Computed values

| Compound | Space group | Method | Remark | Electronic DOS in a window of about ±0.4 eV centered on the Fermi energy [states/eV per atom] |
|---|---|---|---|---|
| Al₄PtCuTi₂ | P4/mmm, #123 | DFT (PBEsol) | doubtful: the average over energy may be far from the value at the Fermi level itself, and can even change the other way | 0.484 |